DFT results

## MgTa2O6 (Pmn21), at 600 K
r²SCAN results
cubic anharmonic force as a percentage of the harmonic force at classical thermal displacements: 19
% of heat-carrying phonon scattering from 4ph processes: 12
percentage of lattice thermal conductivity from wave-like tunnelling: 28

## Ba2ZnS3 (Pnma), at 300 K
r2SCAN+rVV10 results
cubic anharmonic force as a percentage of the harmonic force at classical thermal displacements: 21
% of heat-carrying phonon scattering from 4ph processes: 4
percentage of lattice thermal conductivity from wave-like tunnelling: 7

## Mg2Mn3O8 (C2/m), at 300 K
r2SCAN+U results
cubic anharmonic force as a percentage of the harmonic force at classical thermal displacements: 13
% of heat-carrying phonon scattering from 4ph processes: 6
percentage of lattice thermal conductivity from wave-like tunnelling: 2

## Zn$_{3}$CoO$_{4}$ (Pmn2$_{1}$, No. 31), at T = 300 K
r2SCAN+U results
cubic anharmonic force as a percentage of the harmonic force at classical thermal displacements: 22
% of heat-carrying phonon scattering from 4ph processes: 15
percentage of lattice thermal conductivity from wave-like tunnelling: 1

## neodymium ferroborate (NdFe3(BO3)4) (No. 155), at a temperature of 600 K
r2SCAN+U results
cubic anharmonic force as a percentage of the harmonic force at classical thermal displacements: 19
% of heat-carrying phonon scattering from 4ph processes: 29
percentage of lattice thermal conductivity from wave-like tunnelling: 42

## Ba$_{2}$BeP$_{2}$ (Ibam, No. 72), at T = 600 K
r2SCAN+rVV10 results
cubic anharmonic force as a percentage of the harmonic force at classical thermal displacements: 28
% of heat-carrying phonon scattering from 4ph processes: 13
percentage of lattice thermal conductivity from wave-like tunnelling: 10

## Cu$_{2}$CrSe$_{4}$ (I$\bar{4}$2m, No. 121), at T = 300 K
r2SCAN+rVV10 results
cubic anharmonic force as a percentage of the harmonic force at classical thermal displacements: 19
% of heat-carrying phonon scattering from 4ph processes: 11
percentage of lattice thermal conductivity from wave-like tunnelling: 2

## scheelite-type PrAsO$_{4}$, at T = 600 K
r²SCAN results
cubic anharmonic force as a percentage of the harmonic force at classical thermal displacements: 20
% of heat-carrying phonon scattering from 4ph processes: 6
percentage of lattice thermal conductivity from wave-like tunnelling: 9

## M-type YTaO$_{4}$, at T = 600 K
r²SCAN results
cubic anharmonic force as a percentage of the harmonic force at classical thermal displacements: 20
% of heat-carrying phonon scattering from 4ph processes: 11
percentage of lattice thermal conductivity from wave-like tunnelling: 20

## SrBON (P21/c), at 600 K
r²SCAN results
cubic anharmonic force as a percentage of the harmonic force at classical thermal displacements: 18
% of heat-carrying phonon scattering from 4ph processes: 11
percentage of lattice thermal conductivity from wave-like tunnelling: 33

## Ba$_{3}$MnS$_{5}$ (I4/mcm, No. 140), at T = 300 K
r2SCAN+rVV10 results
cubic anharmonic force as a percentage of the harmonic force at classical thermal displacements: 21
% of heat-carrying phonon scattering from 4ph processes: 15
percentage of lattice thermal conductivity from wave-like tunnelling: 24

## Ca3Ga2N4 (C2/c), at 300 K
r²SCAN results
cubic anharmonic force as a percentage of the harmonic force at classical thermal displacements: 16
% of heat-carrying phonon scattering from 4ph processes: 10
percentage of lattice thermal conductivity from wave-like tunnelling: 11

## Ca$_{3}$BiTe (Cmce, No. 64), at T = 300 K
r2SCAN+rVV10 results
cubic anharmonic force as a percentage of the harmonic force at classical thermal displacements: 19
% of heat-carrying phonon scattering from 4ph processes: 5
percentage of lattice thermal conductivity from wave-like tunnelling: 13

## TmCrTeO6 (P-31c), at 300 K
r2SCAN+U results
cubic anharmonic force as a percentage of the harmonic force at classical thermal displacements: 13
% of heat-carrying phonon scattering from 4ph processes: 4
percentage of lattice thermal conductivity from wave-like tunnelling: 2

## Ba$_{2}$Cu$_{7}$(AsO$_{4}$)$_{6}$ (P$\bar{1}$, No. 2), at T = 300 K
r²SCAN results
cubic anharmonic force as a percentage of the harmonic force at classical thermal displacements: 16
% of heat-carrying phonon scattering from 4ph processes: 16
percentage of lattice thermal conductivity from wave-like tunnelling: 24

## Ag$_{2}$PdCr$_{2}$S$_{6}$ (C2/m, No. 12), at T = 600 K
r²SCAN results
cubic anharmonic force as a percentage of the harmonic force at classical thermal displacements: 24
% of heat-carrying phonon scattering from 4ph processes: 25
percentage of lattice thermal conductivity from wave-like tunnelling: 8

## BeAs$_{2}$ (C2/c, No. 15), at T = 300 K
r²SCAN results
cubic anharmonic force as a percentage of the harmonic force at classical thermal displacements: 15
% of heat-carrying phonon scattering from 4ph processes: 6
percentage of lattice thermal conductivity from wave-like tunnelling: 0.00

## MnAlIrO6 (P-31c), at 600 K
r2SCAN+U results
cubic anharmonic force as a percentage of the harmonic force at classical thermal displacements: 19
% of heat-carrying phonon scattering from 4ph processes: 5
percentage of lattice thermal conductivity from wave-like tunnelling: 13

## CrSiTe$_{3}$ (R$\bar{3}$, No. 148), at T = 300 K
r2SCAN+rVV10 results
cubic anharmonic force as a percentage of the harmonic force at classical thermal displacements: 17
% of heat-carrying phonon scattering from 4ph processes: 5
percentage of lattice thermal conductivity from wave-like tunnelling: 1

## Lu2CdSe4 (Fd-3m), at 600 K
r2SCAN+rVV10 results
cubic anharmonic force as a percentage of the harmonic force at classical thermal displacements: 29
% of heat-carrying phonon scattering from 4ph processes: 22
percentage of lattice thermal conductivity from wave-like tunnelling: 11

## LaBN$_{2}$ (P$\bar{1}$, No. 2), at T = 600 K
r²SCAN results
cubic anharmonic force as a percentage of the harmonic force at classical thermal displacements: 17
% of heat-carrying phonon scattering from 4ph processes: 9
percentage of lattice thermal conductivity from wave-like tunnelling: 19

## BaP$_{8}$ (P$\bar{1}$, No. 2), at T = 600 K
r²SCAN results
cubic anharmonic force as a percentage of the harmonic force at classical thermal displacements: 22
% of heat-carrying phonon scattering from 4ph processes: 10
percentage of lattice thermal conductivity from wave-like tunnelling: 11

## Ba$_{3}$Se$_{2}$S (Immm, No. 71), at T = 300 K
r2SCAN+rVV10 results
cubic anharmonic force as a percentage of the harmonic force at classical thermal displacements: 19
% of heat-carrying phonon scattering from 4ph processes: 9
percentage of lattice thermal conductivity from wave-like tunnelling: 2

## GaZrSbO6 (P42nm), at 600 K
r²SCAN results
cubic anharmonic force as a percentage of the harmonic force at classical thermal displacements: 19
% of heat-carrying phonon scattering from 4ph processes: 8
percentage of lattice thermal conductivity from wave-like tunnelling: 17

## MgMnAsO6 (P-31c), at 300 K
r2SCAN+U results
cubic anharmonic force as a percentage of the harmonic force at classical thermal displacements: 16
% of heat-carrying phonon scattering from 4ph processes: 2
percentage of lattice thermal conductivity from wave-like tunnelling: 4

## RbHoSe$_{2}$ (R$\bar{3}$m, No. 166), at T = 600 K
r2SCAN+rVV10 results
cubic anharmonic force as a percentage of the harmonic force at classical thermal displacements: 29
% of heat-carrying phonon scattering from 4ph processes: 15
percentage of lattice thermal conductivity from wave-like tunnelling: 6

## Y$_{2}$WO$_{6}$ (P4$_{2}$/mnm, No. 136), at T = 600 K
r²SCAN results
cubic anharmonic force as a percentage of the harmonic force at classical thermal displacements: 21
% of heat-carrying phonon scattering from 4ph processes: 13
percentage of lattice thermal conductivity from wave-like tunnelling: 19

## Ni$_{2}$PdF$_{8}$ (C2/m, No. 12), at T = 300 K
r2SCAN+U results
cubic anharmonic force as a percentage of the harmonic force at classical thermal displacements: 17
% of heat-carrying phonon scattering from 4ph processes: 16
percentage of lattice thermal conductivity from wave-like tunnelling: 6

## claudetite (As$_{2}$O$_{3}$) (P2$_{1}$/c, No. 14), at T = 300 K
r2SCAN+rVV10 results
cubic anharmonic force as a percentage of the harmonic force at classical thermal displacements: 15
% of heat-carrying phonon scattering from 4ph processes: 25
percentage of lattice thermal conductivity from wave-like tunnelling: 11

## Mn2CoGa (Imm2), at 300 K
r²SCAN results
cubic anharmonic force as a percentage of the harmonic force at classical thermal displacements: 14
% of heat-carrying phonon scattering from 4ph processes: 9
percentage of lattice thermal conductivity from wave-like tunnelling: 1

## rorisite (CaClF), at T = 300 K
r²SCAN results
cubic anharmonic force as a percentage of the harmonic force at classical thermal displacements: 16
% of heat-carrying phonon scattering from 4ph processes: 13
percentage of lattice thermal conductivity from wave-like tunnelling: 7

## ZnMnSnO$_{4}$ (P4$_{1}$22, No. 91), at T = 600 K
r2SCAN+U results
cubic anharmonic force as a percentage of the harmonic force at classical thermal displacements: 23
% of heat-carrying phonon scattering from 4ph processes: 12
percentage of lattice thermal conductivity from wave-like tunnelling: 20